First-principles data

LiSr4Mg [I422], neutral Mg vacancy, 24-atom cell; DFT (PBE); density of states within about 0.4 eV of the Fermi level: 1.017 states/eV per atom
CuInO4Sn [Imma, no. 74], neutral indium-on-copper antisite defect (InCu), cell size N_atoms = 28; DFT-LDA; density of states within about 0.4 eV of the Fermi level: 0.199 states/eV per atom; net spin moment of the cell: 0.000 μB; largest spin moment on one atom: 0.000 μB
PdSe2 [Pa-3, no. 205]; rev-vdW-DF2; density of states within about 0.4 eV of the Fermi level: 0.563 states/eV per atom
Au2In3Sb [R3m, no. 160]; DFT (PBE) (remark: doubtful); density of states within about 0.4 eV of the Fermi level: 0.312 states/eV per atom
Mo3Fe3N [Fd-3m], neutral Fe vacancy (6-fold site), 28-atom cell; DFT (PBE) (remark: not the ground state); density of states within about 0.4 eV of the Fermi level: 1.027 states/eV per atom; spin polarisation near the Fermi level: 6.51 %; net spin moment of the cell: 19.01 μB; largest spin moment on one atom: 1.818 μB
GeSn [C2/m, no. 12], silicon substituting for germanium (SiGe), 5.56% Si-doped, under +4.5% (010) epitaxial strain; DFT (PBE) (remark: doubtful: it relaxed to a cell whose proportions differ from the given one's by over 8%); density of states within about 0.4 eV of the Fermi level: 0.466 states/eV per atom
Cu3Sn [P6_3/mmc, no. 194], gold substituting for copper (AuCu), site fraction 1/18; rev-vdW-DF2; density of states within about 0.4 eV of the Fermi level: 0.255 states/eV per atom
TiTaSi2 [P-6m2]; DFT (PBEsol); density of states within about 0.4 eV of the Fermi level: 0.474 states/eV per atom; shear modulus (Hill average): 65.94 GPa; Young's modulus (Hill average): 175.2 GPa; elastic constant C11: 204.9 GPa; elastic constant C12: 146.4 GPa; elastic constant C13: 126.0 GPa
TaNbN2 [Pmma], Pb substituting for Nb, 1 in 8; LAK; density of states within about 0.4 eV of the Fermi level: 0.173 states/eV per atom
TaTi2SnSe8 [P2/m], neutral Se vacancy (site 3 of 4), 24-atom cell; PBE+D3(BJ); density of states within about 0.4 eV of the Fermi level: 0.526 states/eV per atom
Ba5Sn3 [Fmmm, no. 69], gallium substituting for tin (GaSn) (8-fold site), site fraction 1/12; DFT (PBE); density of states within about 0.4 eV of the Fermi level: 0.682 states/eV per atom
Ti3C2F [P-4m2], As substituting for C, 1 in 8; DFT (PBEsol); density of states within about 0.4 eV of the Fermi level: 0.673 states/eV per atom
Ge3Si5Ti4 [C2, no. 5], antimony substituting for silicon (SbSi) (next to 3 Ge, 2 Si and 5 Ti), 20% Sb doping; DFT (PBEsol); density of states within about 0.4 eV of the Fermi level: 0.328 states/eV per atom
Ag2BiLi4Pb [R3m, no. 160], aluminum substituting for lithium (AlLi) (next to 4 Ag and 4 Li), site fraction 1/16; DFT (PBE); density of states within about 0.4 eV of the Fermi level: 0.172 states/eV per atom
Se8TaW2Zr [Pmm2, no. 25]; DFT-LDA; density of states within about 0.4 eV of the Fermi level: 0.498 states/eV per atom
AuCuSn2 [P-3m1]; LAK (remark: doubtful: the average over energy may be far from the value at the Fermi level itself, and can even change the other way); density of states within about 0.4 eV of the Fermi level: 0.301 states/eV per atom
δ-ZrH2 [Fm-3m]; WC; density of states within about 0.4 eV of the Fermi level: 0.389 states/eV per atom
Au5Rb [P6/mmm, no. 191]; DFT-LDA (remark: doubtful); density of states within about 0.4 eV of the Fermi level: 0.223 states/eV per atom
CGe3Si7Sn3 [Cm, no. 8]; DFT (PBE); density of states within about 0.4 eV of the Fermi level: 0.067 states/eV per atom
B2 CoAl [Pm-3m], Ni substituting for Co, 25% Ni; DFT (PBEsol); density of states within about 0.4 eV of the Fermi level: 0.532 states/eV per atom; spin polarisation near the Fermi level: 12.37 %; net spin moment of the cell: 0.711 μB; largest spin moment on one atom: 0.232 μB
Nb [Im-3m, no. 229]; LAK; density of states within about 0.4 eV of the Fermi level: 1.401 states/eV per atom
Co3Fe2Pt3 [P-4m2, no. 115], copper substituting for iron (CuFe) (next to 8 Co and 4 Pt), 12.5% Cu doping; DFT (PBE); density of states within about 0.4 eV of the Fermi level: 0.923 states/eV per atom; spin polarisation near the Fermi level: -47.33 %; net spin moment of the cell: 45 μB; largest spin moment on one atom: 2.958 μB
SbSe4V [P-6m2, no. 187], chlorine substituting for selenium (Cl_Se) (next to 3 Sb), 25% Cl doping; MS2; density of states within about 0.4 eV of the Fermi level: 0.238 states/eV per atom; spin polarisation near the Fermi level: 36.09 %; net spin moment of the cell: 1.056 μB; largest spin moment on one atom: 1.126 μB
As2GaIn2Sb [P3m1, no. 156], mercury substituting for gallium (HgGa), site fraction 1/4; DFT-LDA; density of states within about 0.4 eV of the Fermi level: 0.140 states/eV per atom